DFT results

Formula  Symmetry  Case  Functional  Remark  Result
Ir3Ru3V2  R-3m  shear strain of +5.4% between the [0001] and [11-20] directions  HSE06  -  E_strain 19.69 meV/atom; shear stress σs 9.146 GPa
Co4Ni  Immm  +0.8% biaxial strain in the (100) plane  EAM (force field)  -  E_strain 1.695 meV/atom; average in-plane stress (σxx + σyy)/2 (tensile > 0) 2.951 GPa
NbAs  I41md  +1.5% shear strain between [100] and [001]  LDA  -  E_strain 0.793 meV/atom; shear stress σs 1.203 GPa
ordered Ba0.5Sr0.5AgAuSnSe4  P2  (001)-plane biaxial strain: -2%  r2SCAN  -  E_strain 2.794 meV/atom; average in-plane stress (σxx + σyy)/2 (tensile > 0) -0.763 GPa
B2 MnPd  -  (001)-plane biaxial strain: -2.4%  r2SCAN  not the ground state; doubtful  E_strain -8.430 meV/atom
La3CuSnSe7  P63  +1% biaxial strain in the (0001) plane  PET-OMAD-S (machine-learned potential)  -  E_strain 1.181 meV/atom; average in-plane stress (σxx + σyy)/2 (tensile > 0) 0.743 GPa
L10 AuCu  P4/mmm  -4.5% biaxial strain in the (100) plane, other dimensions held  MACE-MPA-0 (machine-learned potential)  -  E_strain 63.38 meV/atom; average in-plane stress (σxx + σyy)/2 (tensile > 0) -17.25 GPa
N3Ti2Y  I4/mmm  (001)-plane biaxial strain: -1%  r2SCAN  -  E_strain 3.845 meV/atom; average in-plane stress (σxx + σyy)/2 (tensile > 0) -5.297 GPa